Relaxed structures from a DFT study of interstitial Be at the Ga core of the 90° Shockley partial in GaAs (F-43m)

They can include metastable forms and reference structures, such as a clean host or a free molecule. Learned potentials proposed many of the starting structures, and made any amorphous part.

The defect in the dipole's cell (As288BeGa288, charge -2), relaxed in r2SCAN:
577
Lattice="19.6274 -19.6999 0.0151 21.968 19.6999 -0.0305 0 0 16.0337" pbc="T T T"
As 10.971 -10.264 0.016
As 17.963 -10.249 0.01
As 24.874 -10.223 0.007
Ga 13.311 -9.446 0.01
Ga 20.283 -9.432 0.011
Ga 27.177 -9.417 0.009
As 13.366 -6.981 0.007
As 20.32 -6.976 0.02
As 27.2 -6.977 0.021
Ga 29.503 -6.183 0.032
Ga 8.593 -6.112 0.007
Ga 15.705 -6.146 0.018
Ga 22.638 -6.148 0.018
As 15.843 -3.688 0.023
As 22.754 -3.694 0.025
As 29.548 -3.74 0.029
Ga 18.204 -2.873 0.028
Ga 25.071 -2.858 0.012
As 18.58 -0.433 0.045
As 25.384 -0.415 0.01
Ga 20.886 0.421 0.021
As 28.131 2.82 0.006
As 35.433 2.821 -0.008
As 21.152 2.873 0.023
As 14.373 3.015 0.031
Ga 23.483 3.704 0.016
Ga 16.655 3.756 0.028
As 30.586 6.075 0.016
As 16.718 6.19 0.025
As 23.586 6.163 0.011
Ga 32.918 6.939 -0.013
Ga 12.136 7.008 0.006
Ga 19.011 6.998 0.013
Ga 25.915 6.98 0.01
As 12.131 9.434 0.004
As 19.026 9.444 0.007
As 25.946 9.443 -0.001
Ga 14.43 10.22 0.032
Ga 21.324 10.271 -0.004
Ga 28.272 10.263 0.001
As 21.285 12.725 -0.017
As 28.245 12.731 -0.016
Ga 16.687 13.474 -0.012
Ga 23.586 13.552 -0.022
Ga 30.539 3.569 0.05
As 14.404 12.654 0.056
Ga 31.857 -3.024 0.174
Ga 13.895 0.626 0.265
As 32.369 -0.633 0.628
Ga 11.673 0.607 1.393
As 34.678 -0.608 1.704
As 12.255 -3.59 1.883
Ga 39.311 0.435 1.946
Ga 6.463 3.789 1.945
As 21.998 19.282 1.928
As 16.975 -16.814 1.994
Ga 19.276 -15.982 1.996
As 19.163 -13.528 2.005
As 26.03 -13.477 1.987
Ga 14.458 -12.76 2.014
Ga 21.468 -12.709 2.003
As 14.464 -10.28 2.021
As 21.434 -10.254 2.014
As 28.3 -10.24 2.012
Ga 30.612 -9.492 2.022
Ga 9.811 -9.392 2.022
Ga 16.795 -9.44 2.021
Ga 23.737 -9.424 2.017
As 30.604 -7.071 2.022
As 16.841 -6.973 2.035
As 23.766 -6.974 2.023
As 9.826 -6.897 2.009
Ga 19.178 -6.158 2.031
Ga 26.073 -6.161 2.024
Ga 12.181 -6.068 1.96
As 5.018 -3.666 2.008
As 19.309 -3.7 2.046
As 26.161 -3.709 2.02
Ga 35.097 -3.018 1.983
Ga 21.644 -2.86 2.032
Ga 28.469 -2.912 2.028
Ga 7.336 -2.785 2.028
Ga 14.694 -2.806 2.001
As 28.702 -0.453 1.958
As 21.949 -0.411 2.044
Ga 4.591 0.43 2.001
Ga 24.278 0.431 2.005
As 4.218 2.884 1.978
As 10.977 2.936 1.954
As 17.725 2.866 2.031
As 24.624 2.877 2.024
Ga 34.131 3.559 1.988
Ga 20.027 3.698 2.029
Ga 27.001 3.674 2.016
Ga 13.217 3.83 2.003
As 27.079 6.146 2.015
As 34.086 6.066 1.986
As 13.271 6.249 2.026
As 20.131 6.154 2.019
Ga 29.431 6.935 2.026
Ga 8.692 7.034 1.976
Ga 15.577 6.988 2.026
Ga 22.439 6.987 2.015
As 15.583 9.422 2.029
As 22.472 9.446 2.004
As 29.458 9.429 2.005
Ga 17.873 10.244 2.012
Ga 24.785 10.275 2.001
As 17.835 12.688 2.001
As 24.758 12.736 1.988
Ga 20.119 13.526 1.99
Ga 27.075 13.574 1.989
As 20.014 15.978 1.97
Ga 22.29 16.822 1.961
Ga 32.892 -6.296 2.105
As 15.222 -0.392 2.063
As 6.944 -0.335 2.075
Ga 17.515 0.409 2.052
As 31.684 2.749 2.103
As 32.853 -3.873 2.2
Ga 30.978 0.364 2.373
As 11.85 -0.396 3.64
Ga 35.696 0.404 3.819
Ga 11.2 -2.767 3.931
As 38.086 -0.428 3.869
As 20.423 -16.818 4.002
Ga 22.711 -15.984 4.002
As 15.666 -13.544 4.015
As 22.607 -13.534 4.011
Ga 17.988 -12.718 4.01
Ga 24.898 -12.707 4.013
As 10.975 -10.263 4.021
As 17.965 -10.258 4.022
As 24.859 -10.264 4.022
Ga 27.158 -9.473 4.027
Ga 13.3 -9.397 4.013
Ga 20.285 -9.438 4.021
As 20.325 -6.982 4.032
As 27.156 -7.042 4.029
As 13.325 -6.911 4
Ga 29.466 -6.326 4.027
Ga 22.64 -6.15 4.029
Ga 15.68 -6.117 4.034
Ga 8.671 -5.991 4.014
As 29.449 -3.915 4.015
As 36.234 -3.765 4.005
As 15.785 -3.651 4.047
As 22.759 -3.697 4.034
As 8.697 -3.477 4.006
Ga 3.772 -2.873 3.997
Ga 18.166 -2.854 4.045
Ga 25.076 -2.872 4.025
As 3.405 -0.421 3.955
As 25.335 -0.419 4.026
Ga 1.102 0.426 3.964
Ga 27.645 0.391 3.956
As 28.139 2.826 4.042
As 14.291 2.881 3.991
As 21.148 2.874 4.037
As 35.406 2.851 3.971
As 7.547 3.047 3.965
Ga 16.589 3.682 4.028
Ga 23.481 3.709 4.026
Ga 37.739 3.695 3.963
Ga 9.843 3.829 3.961
As 16.684 6.133 4.026
As 23.591 6.171 4.019
As 9.838 6.253 3.97
Ga 32.93 6.94 3.999
Ga 12.133 7.026 4.027
Ga 18.982 6.96 4.022
Ga 25.923 6.995 4.013
As 12.126 9.449 4.028
As 19.01 9.411 4.013
As 25.966 9.465 4.003
Ga 14.439 10.192 4.041
Ga 21.307 10.249 4.009
Ga 28.299 10.306 4
As 21.27 12.703 3.995
As 28.304 12.792 3.987
Ga 16.686 13.487 4.008
Ga 23.568 13.532 3.989
As 23.449 15.985 3.971
Ga 18.848 16.819 3.959
As 18.523 -0.411 4.103
Ga 14.115 0.412 4.069
Ga 20.858 0.422 4.065
Ga 8.018 0.648 4.089
Ga 30.565 3.596 4.106
As 30.589 6.091 4.057
As 14.425 12.616 4.064
Ga 31.669 -3.051 4.203
As 31.144 -0.647 4.697
Ga 10.247 0.614 5.08
As 28.877 -0.615 5.808
As 34.81 -0.478 5.87
As 6.721 -0.374 5.918
Ga 39.212 0.414 5.903
As 10.908 2.882 5.921
As 21.928 19.279 5.914
As 16.941 -16.826 6.003
Ga 19.25 -15.994 6.005
As 19.148 -13.537 6.018
As 26.033 -13.492 6.03
Ga 14.497 -12.698 6.022
Ga 21.456 -12.717 6.019
As 21.426 -10.262 6.028
As 28.307 -10.268 6.033
As 14.475 -10.224 6.023
Ga 9.813 -9.389 6.023
Ga 16.809 -9.419 6.026
Ga 23.729 -9.435 6.027
As 16.848 -6.958 6.032
As 23.756 -6.987 6.035
As 9.823 -6.896 6.02
Ga 26.065 -6.197 6.038
Ga 12.176 -6.061 6.021
Ga 19.185 -6.149 6.036
As 26.131 -3.751 6.038
As 4.993 -3.693 5.991
As 19.315 -3.694 6.042
As 12.242 -3.578 6.019
Ga 28.434 -3.018 6.008
Ga 21.654 -2.861 6.042
Ga 35.077 -2.942 5.991
Ga 7.295 -2.786 5.973
Ga 4.443 0.426 5.973
Ga 24.298 0.436 6.046
As 4.213 2.888 5.992
As 17.69 2.863 6.046
As 24.616 2.884 6.035
Ga 13.191 3.704 5.989
Ga 20.009 3.688 6.038
Ga 26.978 3.695 6.02
Ga 34.225 3.681 6.019
Ga 6.475 3.771 6.007
As 20.118 6.146 6.03
As 13.242 6.155 6.015
As 27.074 6.161 6.021
As 34.147 6.151 6.002
Ga 15.547 6.939 6.029
Ga 8.708 6.991 6.006
Ga 22.432 6.976 6.023
Ga 29.418 6.975 6.033
As 15.573 9.377 6.036
As 22.465 9.434 6.014
As 29.452 9.454 6.011
Ga 17.861 10.216 6.015
Ga 24.78 10.259 6.008
As 17.833 12.662 6.002
As 24.746 12.718 5.993
Ga 20.108 13.524 5.994
Ga 27.061 13.551 5.984
As 19.996 15.981 5.972
Ga 22.272 16.822 5.969
Ga 30.608 -9.483 6.053
As 30.6 -7.056 6.054
Ga 32.901 -6.3 6.075
As 32.87 -3.872 6.125
Ga 14.657 -2.795 6.074
As 21.975 -0.413 6.059
Ga 17.364 0.415 6.102
As 31.902 2.816 6.112
As 14.993 -0.352 6.192
Ga 32.567 0.42 6.345
As 10.052 -0.468 7.258
Ga 10.774 -2.776 7.871
Ga 7.839 0.39 7.917
Ga 35.902 0.363 7.879
As 20.411 -16.823 8.008
Ga 22.701 -15.987 8.009
As 15.669 -13.535 8.026
As 22.612 -13.531 8.021
Ga 17.988 -12.709 8.028
Ga 24.897 -12.672 8.024
As 10.977 -10.242 8.034
As 17.963 -10.247 8.034
As 24.874 -10.231 8.032
Ga 13.303 -9.39 8.034
Ga 20.284 -9.43 8.034
Ga 27.183 -9.441 8.037
As 20.325 -6.971 8.043
As 27.202 -6.994 8.044
As 13.339 -6.904 8.031
Ga 8.583 -6.12 8.024
Ga 15.697 -6.126 8.041
Ga 22.644 -6.145 8.043
As 36.224 -3.792 7.985
As 8.474 -3.667 8.005
As 22.772 -3.687 8.047
As 29.559 -3.746 8.045
Ga 3.789 -2.874 8.002
Ga 25.099 -2.86 8.046
As 3.366 -0.429 7.973
As 25.508 -0.418 7.978
As 38.216 -0.438 7.954
Ga 1.05 0.414 7.974
Ga 27.904 0.415 7.974
As 35.429 2.813 8.003
As 7.599 2.87 7.98
As 21.141 2.87 8.044
As 28.186 2.861 7.998
As 14.309 2.982 8.038
Ga 9.862 3.699 7.984
Ga 16.608 3.731 8.047
Ga 23.477 3.701 8.041
Ga 37.733 3.701 7.995
As 30.597 6.118 8.026
As 9.84 6.151 8
As 16.692 6.167 8.042
As 23.581 6.159 8.031
Ga 12.126 6.966 8.024
Ga 18.988 6.981 8.033
Ga 25.914 6.971 8.03
Ga 32.936 6.961 8.01
As 12.122 9.401 8.032
As 19.011 9.429 8.026
As 25.943 9.434 8.017
Ga 14.428 10.174 8.038
Ga 21.309 10.258 8.016
Ga 28.268 10.258 8.019
As 21.269 12.712 8.002
As 28.236 12.722 7.999
Ga 16.682 13.466 7.999
Ga 23.57 13.537 7.996
As 23.456 15.991 7.977
Ga 18.842 16.799 7.98
Ga 29.506 -6.196 8.056
As 15.824 -3.669 8.053
Ga 18.191 -2.862 8.053
As 18.535 -0.419 8.072
Ga 20.866 0.418 8.057
Ga 30.59 3.63 8.071
As 14.414 12.602 8.052
Ga 31.876 -3.029 8.178
Ga 13.89 0.588 8.216
As 32.403 -0.632 8.559
Ga 11.58 0.279 8.917
As 34.692 -0.614 9.757
As 12.191 -3.44 9.927
As 16.964 -16.823 10.018
Ga 19.265 -15.987 10.019
As 19.161 -13.532 10.027
As 26.038 -13.509 10.01
Ga 14.456 -12.746 10.031
Ga 21.466 -12.709 10.026
As 14.461 -10.258 10.032
As 21.438 -10.253 10.034
As 28.305 -10.282 10.035
Ga 30.601 -9.493 10.045
Ga 9.818 -9.379 10.044
Ga 16.794 -9.427 10.04
Ga 23.741 -9.42 10.039
As 23.777 -6.969 10.044
As 9.827 -6.879 10.027
Ga 26.085 -6.152 10.044
Ga 19.179 -6.147 10.049
Ga 12.157 -5.966 9.998
As 5.001 -3.686 10.022
As 26.191 -3.699 10.049
Ga 35.088 -3.03 10.001
Ga 7.316 -2.806 10.041
Ga 14.659 -2.782 10.029
As 6.82 -0.385 9.972
As 22.011 -0.408 10.044
Ga 4.502 0.413 9.954
Ga 24.387 0.418 10.024
Ga 39.273 0.421 9.978
As 4.221 2.875 9.989
As 10.951 2.855 10.009
As 24.647 2.872 10.032
Ga 34.126 3.554 10.008
Ga 6.485 3.749 9.972
Ga 20.011 3.696 10.046
Ga 27.024 3.657 10.046
As 27.092 6.136 10.026
As 34.093 6.067 10.003
As 13.251 6.199 10.047
As 20.121 6.152 10.036
Ga 29.44 6.945 10.05
Ga 8.711 6.976 10.004
Ga 15.556 6.966 10.049
Ga 22.432 6.982 10.033
As 22.465 9.44 10.022
As 29.462 9.439 10.023
Ga 17.858 10.238 10.03
Ga 24.78 10.266 10.018
As 17.822 12.686 10.02
As 24.748 12.724 10.005
Ga 20.106 13.524 10.007
Ga 27.064 13.558 10.007
As 19.999 15.975 9.988
Ga 22.275 16.818 9.981
As 21.965 19.277 9.971
As 30.594 -7.066 10.055
As 16.838 -6.958 10.054
Ga 32.902 -6.348 10.084
As 19.315 -3.688 10.062
Ga 21.66 -2.853 10.053
Ga 28.508 -2.902 10.063
As 28.787 -0.45 10.05
As 15.139 -0.366 10.094
Ga 17.457 0.416 10.087
As 31.687 2.775 10.098
As 17.7 2.87 10.052
Ga 13.194 3.766 10.05
As 15.57 9.403 10.051
As 32.873 -3.951 10.164
Ga 31.063 0.371 10.311
Ga 10.325 0.356 10.942
As 38.096 -0.428 11.926
Ga 35.68 0.364 11.892
Ga 8.064 0.593 11.85
As 20.431 -16.821 12.019
Ga 22.722 -15.988 12.016
As 15.661 -13.554 12.026
As 22.618 -13.535 12.027
Ga 17.982 -12.721 12.028
Ga 24.91 -12.705 12.027
As 10.977 -10.262 12.04
As 17.965 -10.259 12.036
As 24.875 -10.256 12.037
Ga 13.295 -9.377 12.022
Ga 20.285 -9.435 12.037
Ga 27.173 -9.446 12.035
As 20.332 -6.978 12.044
As 27.186 -7.006 12.046
As 13.313 -6.881 12.016
Ga 22.648 -6.14 12.046
Ga 8.673 -5.988 12.033
As 36.225 -3.756 12.034
As 22.783 -3.688 12.049
As 8.703 -3.473 12.026
Ga 3.78 -2.872 12.016
As 3.448 -0.416 11.989
Ga 1.126 0.423 11.993
As 35.384 2.824 11.997
As 21.155 2.873 12.041
As 7.581 2.994 11.997
Ga 23.493 3.699 12.037
Ga 37.713 3.68 11.984
Ga 9.874 3.768 12.023
As 9.848 6.209 12.024
As 23.597 6.164 12.029
Ga 32.933 6.937 12.018
Ga 12.131 7.019 12.045
Ga 18.983 6.969 12.04
Ga 25.93 6.987 12.026
As 12.125 9.445 12.043
As 19.009 9.419 12.03
As 25.969 9.461 12.017
Ga 21.306 10.255 12.025
Ga 28.301 10.304 12.021
As 21.268 12.709 12.012
As 28.306 12.793 12.005
Ga 16.676 13.498 12.027
Ga 23.568 13.536 12.006
As 23.453 15.99 11.988
Ga 18.843 16.825 11.984
Ga 29.484 -6.216 12.055
Ga 15.672 -6.098 12.053
As 29.506 -3.789 12.083
As 15.771 -3.63 12.067
Ga 31.773 -2.983 12.136
Ga 25.108 -2.855 12.063
Ga 18.16 -2.845 12.056
Ga 11.211 -2.727 12.09
As 32.28 -0.647 12.081
As 18.522 -0.404 12.108
As 25.443 -0.414 12.056
Ga 20.871 0.42 12.054
Ga 14.115 0.455 12.133
As 28.156 2.823 12.07
As 14.293 2.908 12.053
Ga 30.561 3.592 12.121
Ga 16.593 3.697 12.06
As 16.684 6.147 12.053
As 30.595 6.09 12.073
Ga 14.436 10.2 12.063
As 14.415 12.624 12.084
Ga 27.814 0.356 12.167
As 11.895 -0.397 12.588
As 6.964 -0.333 13.901
Ga 39.252 0.414 13.934
As 16.945 -16.827 14.019
Ga 19.254 -15.995 14.019
As 19.153 -13.537 14.032
As 26.047 -13.495 14.04
Ga 14.482 -12.719 14.028
Ga 21.461 -12.714 14.031
As 21.434 -10.257 14.041
As 14.471 -10.244 14.022
As 28.309 -10.24 14.043
Ga 9.81 -9.396 14.042
Ga 16.803 -9.427 14.036
Ga 23.736 -9.418 14.035
As 16.848 -6.964 14.038
As 23.773 -6.969 14.048
As 9.823 -6.903 14.04
Ga 19.184 -6.151 14.044
Ga 26.082 -6.149 14.049
As 5.019 -3.671 14.012
As 19.316 -3.697 14.045
Ga 21.655 -2.861 14.046
Ga 35.084 -2.906 14.03
Ga 7.333 -2.784 13.994
As 34.817 -0.459 13.993
As 21.979 -0.415 14.049
Ga 4.612 0.43 13.959
Ga 24.303 0.424 14.036
As 4.237 2.882 14.003
As 10.955 2.872 14.036
As 24.623 2.877 14.046
Ga 34.185 3.635 14.037
Ga 20.027 3.693 14.047
Ga 26.988 3.696 14.048
Ga 6.494 3.763 14.026
As 34.132 6.118 14.021
As 13.257 6.191 14.041
As 20.13 6.153 14.042
As 27.073 6.161 14.038
Ga 8.708 7.025 14.018
Ga 22.442 6.981 14.034
As 22.474 9.442 14.026
As 29.452 9.444 14.031
Ga 17.867 10.232 14.034
Ga 24.789 10.268 14.02
As 17.834 12.675 14.02
As 24.759 12.731 14.007
Ga 20.111 13.534 14.014
Ga 27.076 13.568 14.002
As 20.003 15.988 13.993
Ga 22.283 16.827 13.991
As 21.977 19.286 13.956
Ga 30.61 -9.456 14.058
As 30.605 -7.027 14.063
Ga 32.9 -6.255 14.098
Ga 12.183 -6.094 14.075
As 32.869 -3.833 14.138
As 26.192 -3.705 14.065
As 12.258 -3.632 14.114
Ga 14.656 -2.769 14.109
Ga 28.475 -2.8 14.066
As 29.088 -0.456 14.075
Ga 17.395 0.417 14.139
As 31.853 2.763 14.126
As 17.715 2.867 14.062
Ga 13.21 3.753 14.061
Ga 15.559 6.969 14.058
Ga 29.42 6.962 14.054
As 15.575 9.407 14.064
Be 11.024 0.666 14.219
As 15.032 -0.319 14.255
Ga 32.382 0.32 14.279
As 10.153 -0.401 15.883
Ga 27.743 0.358 15.895
Ga 35.962 0.39 15.913
As 20.425 -16.821 16.02
Ga 22.712 -15.991 16.019
As 15.669 -13.532 16.037
As 22.618 -13.532 16.032
Ga 17.989 -12.709 16.038
Ga 24.897 -12.664 16.026
As 36.231 -3.791 16.009
As 8.504 -3.653 16.03
Ga 3.818 -2.853 16.022
Ga 10.824 -2.779 15.987
As 3.51 -0.397 15.991
As 38.252 -0.436 15.984
Ga 1.151 0.423 15.988
Ga 7.884 0.461 16.022
As 7.634 2.928 16.016
Ga 37.736 3.709 16.006
Ga 9.895 3.802 16.002
As 9.839 6.23 16.02
As 23.482 16.008 15.994
Ga 18.849 16.8 16.004
